Calculated properties

HSE06 ΔSCF on r²SCAN+rVV10 geometries predicts that a surface Hf atom (bonded to 6 O, and to O of the adsorbate; 1.8 Å below the adsorbate-free surface's top heavy atom) beside intact adsorbed tBuCOOH on OH-terminated m-HfO2(-111) (terminal OH: 2.3 nm⁻², bridging OH: 2.3 nm⁻²) (at a coverage of 0.76/nm²) (remark: its lab check passed, but had no case like this; at best metastable, as a reacted form is lower; less sure for a transition metal in a compound) has a Hf 4f7/2 CLS relative to the substrate component of 0.23 eV.